Computed values

the reaction HCOOH* + Cl* → HCOO* + HCl* on the Mo(110) surface was studied in rev-vdW-DF2 (remark: not checked against measurements), where its surface reaction energy ΔE, each adsorbate in its own cell equals 1.35 eV.

Within rev-vdW-DF2, the reaction CCHCH2CHCCH2CH2CHO* + O* → CCHCH2CCCH2CH2CHO* + OH* on the Ru(0001) surface (remark: not checked against measurements) is found to have a surface reaction energy ΔE, each adsorbate in its own cell of -0.03 eV.

The reaction Hf(NMe2)4 → HfC8H24N4(H)* (in which the surface's O-H bond parts, with what it took from the surface in brackets; Hf(NMe2)4 = tetrakis(dimethylamido)hafnium) at a full inhibitor layer of butanethiol (bound by BuSH + OH* → C4H9S* + H2O; 3.3 per nm²) on amorphous HfO2 film surface with an areal OH density of 6.7/nm² (1.19 nm² cell) was studied in ωB97M-V//r2SCAN+rVV10 (remark: not checked against measurements; one patch of a glass that a learned potential made), where its ΔE, separated reactants → adsorbed products equals -1.96 eV.

Within r2SCAN+rVV10//rev-vdW-DF2, the reaction Rh(CH2CHCHCH2)(Cp)* → Rh(CH2CHCCH2)(Cp)* + H* on Rh(111) (remark: this method puts whole depositions too far uphill; the slab's lower magnetic state isn't used) is found to have a surface reaction energy ΔE, each adsorbate in its own cell of -0.63 eV.